Simulation summary

amorphous phase of In-Ga-Zn-O with 1:3:6 cation stoichiometry, O atom (bonded to 2 Ga and 1 Zn at 1.82 to 2.06 Å), sample 3, generated by quenching, no defect introduced
functional: r²SCAN
remark: such values missed their lab check; a learned potential made the glass
¹⁷O NMR quadrupolar coupling parameter C_Q: 4.59 MHz
electric field gradient asymmetry parameter: 0.14

two-atom system of uncharged Si and Ti in free space, lowest-lying state found, measured from the free-atom dissociation limit
functional: scalar-relativistic r²SCAN
remark: not checked against measurements
pair interaction energy at an interatomic distance of 0.45 Å: 922.6 eV
pair interaction energy at an interatomic distance of 0.5 Å: 685.2 eV
pair interaction energy at an interatomic distance of 0.6 Å: 409.1 eV
pair interaction energy at an interatomic distance of 0.7 Å: 265.3 eV

a-InGaZnO4 (cooling rate 3 K/ps), O atom (neighbours Ga at 1.77 Å (which has 4 O), Zn at 1.94 Å (4 O), In at 2.15 Å (5 O); 1.8 Å from the defect) at an O vacancy (charge +2; the missing O was bonded to 1 In, 1 Ga and 1 Zn; nearest metals Ga at 2.2 Å, In at 2.3 Å, Zn at 2.3 Å, Zn at 2.7 Å and Zn at 3.2 Å)
functional: r²SCAN
remark: not checked against measurements; a learned potential made the glass; without the cell's charged background, about 0.2 eV higher per unit of positive charge; with the core hole its sign may differ
ΔEB(O 1s, initial state) with respect to the pristine-film O average: 0.38 eV
initial-state chemical shift of the O 1s XPS binding energy from the same atom's defect-free value: 0.56 eV

the transition state in the aqueous cleavage of the In-O bond of In(OH)2(H2O)-OZn(OH)(H2O)2 (a cluster model of an oxide of In, Ga, Zn or Sn, such as IGZO or ITO) by water, 3 further explicit waters, in pure water, hydrolysis; at this point: In-O breaks
functional: B3LYP-D4/C-PCM
In–O(leaving group) distance: 3.070 Å
magnitude of the imaginary vibrational frequency: 98 cm^-1